Zn2MgS3 (I-4m2, #119) (under +0.75% shear between [001] and [110]) was studied in r2SCAN meta-GGA, where its mean nearest-neighbour (NN) spacing equals 2.356 Å, its minimum first-shell distance around S equals 2.341 Å and its longest S–X distance (X = first-shell neighbor) equals 2.428 Å.
Within WC, AlFe2Zr2 (Immm, #71) is found to have a density of states within about 0.2 eV of the Fermi energy of 0.751 states/eV per atom.
Within DFT (PBEsol), Hg3MgS4 (P-43m, #215) is found to have an orientationally averaged effective hole mass (harmonic average) of 0.156 m_e, a shear modulus (VRH average) of 15.95 GPa, an isotropic Young's modulus in the Voigt–Reuss–Hill (VRH) scheme of 43.92 GPa, a C11 of 70.86 GPa and a C12 of 53.55 GPa.
chalcopyrite InAgSe2 was studied in r2SCAN meta-GGA, where its mass per unit volume equals 5.627 g/cm³, its mean nearest-neighbour (NN) spacing equals 2.621 Å, its lattice parameter a equals 6.151 Å, its lattice constant c equals 11.87 Å and its avg. distance from Se to its 4 NNs equals 2.633 Å. Experiment gives it a density of 5.81 g/cm³ (chalcopyrite, X-ray) and a = 6.102, c = 11.69 Å (chalcopyrite, 298 K).
YNaAs2O7 (C2, #5) was studied in DD-RSH-CAM, where its calculated minimum direct band gap equals 8.407 eV.
SnGeO4 (I-4m2, #119) (under biaxial strain of -0.8% in the (001) plane) was studied in PBEsol on HSE06 bands+SOC, where its electron mobility averaged over all directions at 300 K equals 278.3 cm²/(V s), its μn (∥ strain plane, avg., 300 K) equals 264.5 cm²/(V s) and its μe,⊥(300 K) along the strain-plane normal equals 306.0 cm²/(V s).
Within HSE06 hybrid DFT, defect chalcopyrite Ga2MnSe4 (-3.6% biaxial strain parallel to (001), zero out-of-plane strain) is found to have a net spin moment of 0.7 μB per atom.
Ca3S2Se (P-3m1, #164) (under biaxial strain of -2.4% in the (10-10) plane) was studied in DFT (PBEsol) (remark: without LO-TO splitting), where its ω_max(Γ) equals 315 cm-1.
TaBiCa2O6 (R-3, #148) was studied in MS0, where its average electron effective mass equals 0.79 m_e.
Within MACE-MPA-0 (machine-learned potential), Al3PdY3Ge2 (P-62m, #189) is found to have a V/N of 20 Å³/atom.
HgNaCsSe2 (I-4m2, #119) was studied in WC, where its incompressibility equals 21 GPa.
Within DFT (PBEsol), Hf2NiAl3 (R-3m) is found to have a V/N of 16 Å³/atom.
Ga4NAs2Sb (I-4, #82) was studied in DFT-LDA, where its incompressibility equals 84 GPa.
CsYHgBr6 (P312) (at 1 GPa) was studied in PET-OMat-S (machine-learned potential), where its V/N equals 39 Å³/atom.
Within TASK, HgAgFrS2 (I-4m2, #119) is found to have an orientationally averaged effective hole mass (harmonic average) of 0.856 m_e.
HfTe (I4_1md, #109) was studied in r2SCAN meta-GGA, where its V/N equals 23 Å³/atom.
Mg6S5Se (P-3m1, #164) was studied in MACE-MPA-0 (machine-learned potential), where its formation energy from the elements equals -1.4 eV/atom.
NaKRbAs (F-43m, #216) (using the RbKNaSb cell parameters) was studied in r2SCAN meta-GGA, where its calculated electronic band gap equals 0.6 eV.
Na3K3O2S (Cm, #8) was studied in MACE-MPA-0 (machine-learned potential), where its V/N equals 25 Å³/atom.
InAl3Sb4 (Pmm2) (+0.8% uniaxial strain along [100]) was studied in DFT (PBEsol), where its min. optical phonon freq. at Γ (imag. as negative) equals 43.84 cm-1.
Within DFT (PBEsol), Sn2F3Cl (Cmcm, #63) is found to have an average electron effective mass of 0.62 m_e.
Within PET-OMAD-S (machine-learned potential), BiSnInAu3 (R3, #146) (under +1.8% shear between [11-20] and [1-100]) is found to have a strain energy of 0.221 meV per atom and a shear stress of 0.162 GPa.
Within DFT (PBEsol), Al2PtFe (P4/mmm, #123) is found to have a Debye temperature derived from elastic moduli of 437.1 K.
MgGeBi2 (I-42d, #122) was studied in HSE06 hybrid DFT, where its calculated electronic band gap equals 0.0 eV.